crystal; space group; functional; result
Cs2Ga2Sb2O7; P-3m1; r²SCAN; "electrons per atom (filled shells, Sb 5s) 1.4; band centre from the valence band top (filled shells, Sb 5s) -5.60 eV; electrons per atom (filled shells, Sb 5p) 1.6; band centre from the valence band top (filled shells, Sb 5p) -2.57 eV; electrons per atom (filled shells, O 2p) 5.0; band centre from the valence band top (filled shells, O 2p) -1.92 eV"
Ni2Cu2Ga; C2/m; r²SCAN; "electrons per atom (filled shells, Ga 4p) 2.7; band centre from the Fermi level (filled shells, Ga 4p) -4.26 eV"
LaPd3Sn2; C2/m, No. 12; r²SCAN; "electrons per atom (filled shells, La 5d) 2.1; band centre from the Fermi level (filled shells, La 5d) -2.29 eV; electrons per atom (filled shells, La 4f) 0.2; band centre from the Fermi level (filled shells, La 4f) -1.75 eV; electrons per atom (filled shells, Pd 4d) 9.3; band centre from the Fermi level (filled shells, Pd 4d) -3.09 eV"
Ba8AgAu3; R-3m, No. 166; r2SCAN+rVV10; "electrons per atom (filled shells, Ba 5p) 6.0; band centre from the Fermi level (filled shells, Ba 5p) -14.56 eV; electrons per atom (filled shells, Ag 4d) 9.9; band centre from the Fermi level (filled shells, Ag 4d) -5.29 eV; electrons per atom (filled shells, Au 5d) 9.8; band centre from the Fermi level (filled shells, Au 5d) -4.95 eV"